First-principles data

| Formula | Symmetry | Functional | Result |
|---|---|---|---|
| Zn4Au3Rb3 | P-3m1, No. 164 | LDA | density 6.63 g/cm³; energy above competing phases 41 meV/atom; states at Fermi level 0.34 per eV per atom |
| MnMg3O4 | Cmmm, No. 65 | r2SCAN+U | density 4.08 g/cm³; energy above competing phases 21 meV/atom |